First-principles data

## (100) tetragonal RuTi2 surface (I4/mmm, #139), 6.1 Å thick
HSE06 results
remark: doubtful: it includes the strain energy of another functional's geometry
surface energy: 2.67 J/m²

## (0001) rhombohedral W4Ti3 surface (R-3m, #166), 6.3 Å thick
EAM (force field) results
surface energy: 3.51 J/m²

## MgZr4Cu (P4/mmm), (110) surface, 8.8 Å film
r2SCAN results
surface energy: 1.66 J/m²

## (001) filled β-Mn-type Pd2Mo3N surface, 5.1 Å thick
PBEsol results
surface energy: 3.00 J/m²

## AuCoO2 (R-3m), (11-20) surface, 4.3 Å film
r²SCAN+rVV10 results
surface energy: 1.63 J/m²

## Tl2HgGeTe4 (I-42m), (100) surface, 12.5 Å film
PBEsol results
surface energy: 0.19 J/m²

## (11-20) trigonal Ga2TaTi3C2 surface (P3m1, #156), 7.6 Å thick
PET-OMat-S (machine-learned potential) results
surface energy: 2.35 J/m²

## (10-10) rhombohedral ZnPt4Hf2Mg surface (R-3m, #166), 6.5 Å thick
PET-OMat-S (machine-learned potential) results
surface energy: 1.44 J/m²

## LaYInGa (F-43m), (110) surface, 7.9 Å film
r2SCAN results
surface energy: 0.96 J/m²

## (110) orthorhombic CuGe3As4 surface (Pmn2_1, #31), 10.4 Å thick
PBEsol results
surface energy: 0.47 J/m²

## (001) orthorhombic Zn5MnHf6 surface (Immm, #71), 13.7 Å thick
HSE06 results
remark: doubtful: it includes the strain energy of another functional's geometry
surface energy: 1.89 J/m²

## (100) orthorhombic Ni3Pd2Co2 surface (Imm2, #44), 3.9 Å thick
EAM (force field) results
surface energy: 1.99 J/m²

## (100) orthorhombic AuKSe surface (Cmcm, #63), 9.7 Å thick
HSE06 results
surface energy: 0.17 J/m²

## (110) monoclinic InAu5 surface (P2/m, #10), 5.7 Å thick
r2SCAN results
remark: doubtful: the cells may differ in a second way, such as a distortion that only some of them made, so their differences needn't come from the stated change
surface energy: 0.68 J/m²

## (110) monoclinic nickel tungstate surface (P2/c, #13), 10.6 Å thick
MACE-MPA-0 (machine-learned potential) results
remark: not the ground state
surface energy: 0.91 J/m²

## Zn3Al (P4/mmm), (110) surface, 11.8 Å film
LDA results
remark: doubtful: it includes the strain energy of another functional's geometry
surface energy: 1.18 J/m²